Computed values

tetragonal RbCrSe2 (space group I-4m2) | r2SCAN | polycrystalline longitudinal sound velocity 3.403 km s⁻¹ | polycrystalline transverse sound velocity 1.843 km s⁻¹ | Debye temperature (elastic) 200.9 K
K2CdF6 (space group Fm-3m) | PET-MAD-S 1.6 (machine-learned potential) | polycrystalline longitudinal sound velocity 3.174 km s⁻¹ | polycrystalline transverse sound velocity 1.764 km s⁻¹ | Debye temperature (elastic) 233.1 K
MoIrCuAl3 (space group P2/m) | PBEsol | polycrystalline longitudinal sound velocity 5.215 km s⁻¹ | polycrystalline transverse sound velocity 2.617 km s⁻¹ | Debye temperature (elastic) 340.6 K
orthorhombic Sr2PdPtAg2Ge4 (space group C222) | PBEsol | polycrystalline longitudinal sound velocity 3.960 km s⁻¹ | polycrystalline transverse sound velocity 1.997 km s⁻¹ | Debye temperature (elastic) 245.2 K
cubic NbRuP (space group F-43m) | PET-MAD-S 1.6 (machine-learned potential) | polycrystalline longitudinal sound velocity 6.121 km s⁻¹ | polycrystalline transverse sound velocity 3.135 km s⁻¹ | Debye temperature (elastic) 406.6 K
tetragonal TaNbPt8 (space group P4/m) | PBEsol | polycrystalline longitudinal sound velocity 4.622 km s⁻¹ | polycrystalline transverse sound velocity 2.311 km s⁻¹ | Debye temperature (elastic) 310.6 K
Ba2ZrNbO6 (space group Fm-3m) | SevenNet-0 (machine-learned potential) | polycrystalline longitudinal sound velocity 6.306 km s⁻¹ | polycrystalline transverse sound velocity 3.437 km s⁻¹ | Debye temperature (elastic) 464.3 K
trigonal RbNaHgF6 (space group P312) | PBEsol (remark: doubtful: the cell is unstable against strain in DFT) | polycrystalline longitudinal sound velocity 2.714 km s⁻¹ | polycrystalline transverse sound velocity 1.287 km s⁻¹ | Debye temperature (elastic) 160.5 K
cubic LiScC (space group F-43m) | PET-OMat-S (machine-learned potential) | polycrystalline longitudinal sound velocity 8.369 km s⁻¹ | polycrystalline transverse sound velocity 4.693 km s⁻¹ | Debye temperature (elastic) 669.4 K
monoclinic Li2Tl2STe2Se (space group C2) | PBEsol | polycrystalline longitudinal sound velocity 2.784 km s⁻¹ | polycrystalline transverse sound velocity 1.425 km s⁻¹ | Debye temperature (elastic) 155.2 K
cubic CaCu2In (space group Fm-3m) | PET-OMAD-S (machine-learned potential) | polycrystalline longitudinal sound velocity 3.920 km s⁻¹ | polycrystalline transverse sound velocity 1.910 km s⁻¹ | Debye temperature (elastic) 244.9 K
monoclinic InAl4Sb2P3 (space group Cm) | HSE06 | polycrystalline longitudinal sound velocity 5.716 km s⁻¹ | polycrystalline transverse sound velocity 3.245 km s⁻¹ | Debye temperature (elastic) 369.1 K